Computed values

chalcopyrite magnesium silicon phosphide by the relaxation of a second structure type (r2SCAN) => ΔEg (DFT) for the transition to the α-NaFeO₂-type phase -1.62 eV, volume change on transformation to the α-NaFeO₂-type structure -20.6 %
chalcopyrite silver indium diselenide in #122 by the relaxation of a second structure type (r2SCAN+rVV10) => ΔEg (DFT) for the transition to the α-NaFeO₂-type phase -0.37 eV, volume change on transformation to the α-NaFeO₂-type structure -19.7 %
BeGeAs2 in I-42d by the relaxation of a second structure type (r2SCAN) => ΔEg (DFT) for the transition to the α-NaFeO₂-type phase -0.92 eV, volume change on transformation to the α-NaFeO₂-type structure -15.0 %
ZnBeO2 in I-42d by the relaxation of a second structure type (r2SCAN) => ΔEg (DFT) for the transition to the α-NaFeO₂-type phase 0.40 eV, volume change on transformation to the α-NaFeO₂-type structure -12.7 %
HgBeTe2 in I-42d by the relaxation of a second structure type (r2SCAN+rVV10) => ΔEg (DFT) for the transition to the α-NaFeO₂-type phase -1.45 eV, volume change on transformation to the α-NaFeO₂-type structure -15.8 %
cadmium tin phosphide chalcopyrite by the relaxation of a second structure type (r2SCAN+rVV10) => ΔEg (DFT) for the transition to the α-NaFeO₂-type phase -0.81 eV, volume change on transformation to the α-NaFeO₂-type structure -19.3 %
chalcopyrite CuTlS₂ by the relaxation of a second structure type (r2SCAN) => ΔEg (DFT) for the transition to the α-NaFeO₂-type phase 0.00 eV, volume change on transformation to the α-NaFeO₂-type structure -16.1 %